Computed values

formula & space group & case & method & nearest-neighbour distance dNN of B (neighbour: C), charge -1 [Å] \\
\hline
4H-SiC & P63mc & interstitial B & DD-RSH-CAM & 1.45 \\